rhombohedral ThOHCl [R-3m, #166], neutral Cl vacancy, 32 atoms per supercell / r2SCAN+D3(BJ) / mean outward shift of the defect site's first shell of neighbours -0.033 Å / largest shift of a host atom 0.114 Å
monoclinic ordered W0.6875Mo0.3125 [Pm, #6], neutral W vacancy (site 3 of 8), 32 atoms per supercell / DFT (r2SCAN) / mean outward shift of the defect site's first shell of neighbours -0.022 Å / largest shift of a host atom 0.028 Å
monoclinic lanthanum zinc hafnium arsenide (LaZnHfAs3) [P2_1/m, #11], neutral As vacancy (next to 2 Hf, 3 La and 1 Zn), 24 atoms per supercell / DFT (r2SCAN) / mean outward shift of the defect site's first shell of neighbours -0.018 Å / largest shift of a host atom 0.559 Å
orthorhombic Hf2Ta2C3N [Pmmm, #47], neutral Ta-on-Hf antisite defect (next to 4 C and 2 N), 32 atoms per supercell / DFT (r2SCAN) / mean outward shift of the defect site's first shell of neighbours -0.035 Å / largest shift of a host atom 0.035 Å
tetragonal intermetallic Ti2Co [I4/mcm, #140], neutral Ti vacancy, 24 atoms per supercell / DFT (r2SCAN) (remark: doubtful: the result may have an error that comes from the set-up or the analysis) / mean outward shift of the defect site's first shell of neighbours -0.035 Å
monoclinic intermetallic ScCu9In2 [C2/m, #12], neutral Cu-on-In antisite defect, 36 atoms per supercell / DFT (r2SCAN) / mean outward shift of the defect site's first shell of neighbours -0.054 Å / largest shift of a host atom 0.170 Å
hexagonal nickel molybdenum oxide (Ni2Mo3O8) [P6_3mc, #186], neutral Mo vacancy, 26 atoms per supercell / hybrid DFT (HSE06) / mean outward shift of the defect site's first shell of neighbours 0.083 Å / largest shift of a host atom 0.558 Å
tetragonal intermetallic Hf3FePt12 [P4/mmm, #123], neutral Hf vacancy (site 1 of 2), 32 atoms per supercell / DFT (r2SCAN) / mean outward shift of the defect site's first shell of neighbours -0.035 Å / largest shift of a host atom 0.173 Å
monoclinic Mg2Zn6S7Se [Cm, #8], neutral Mg vacancy (site 2 of 2), 32 atoms per supercell / DFT (r2SCAN) / mean outward shift of the defect site's first shell of neighbours 0.004 Å / largest shift of a host atom 0.155 Å
tetragonal intermetallic MnPt4Pd3 [I4/mmm, #139], neutral Pt-on-Mn antisite defect, 32 atoms per supercell / DFT (r2SCAN) / mean outward shift of the defect site's first shell of neighbours 0.019 Å / largest shift of a host atom 0.035 Å
trigonal Nb2Pt3S8Se2 [P-3m1, #164], neutral S-on-Nb antisite defect, 45 atoms per supercell / rVV10 / mean outward shift of the defect site's first shell of neighbours 0.145 Å / largest shift of a host atom 0.492 Å
tetragonal rubidium magnesium antimonide (RbMg4Sb3) [P4/mmm, #123], neutral Mg vacancy, 32 atoms per supercell / DFT (PBEsol) / mean outward shift of the defect site's first shell of neighbours -0.046 Å / largest shift of a host atom 0.096 Å
trigonal ordered WS0.5Se1.5 [P3m1, #156], neutral Se-on-S antisite defect (site 2 of 2), 48 atoms per supercell / r2SCAN+rVV10 / mean outward shift of the defect site's first shell of neighbours 0.034 Å / largest shift of a host atom 0.036 Å
Hf2GaAl3 [R-3m], neutral Al-on-Hf antisite, 24-atom cell / DFT (r2SCAN) / mean outward shift of the defect site's first shell of neighbours 0.007 Å / largest shift of a host atom 0.071 Å
Fr4IrO4 [C2/m], neutral O vacancy, 36-atom cell / DFT (r2SCAN) (remark: not the ground state) / mean outward shift of the defect site's first shell of neighbours 0.234 Å / largest shift of a host atom 0.520 Å
trigonal Ga2B4As3Sb3 [P3m1, #156], neutral As-on-B antisite defect (site 2 of 4), 36 atoms per supercell / DFT (r2SCAN) / mean outward shift of the defect site's first shell of neighbours 0.340 Å / largest shift of a host atom 0.353 Å